DFT results

Al₃V(OH)₁₂ [P1, no. 1] by r2SCAN+rVV10 => cell volume per atom 7 Å³ per atom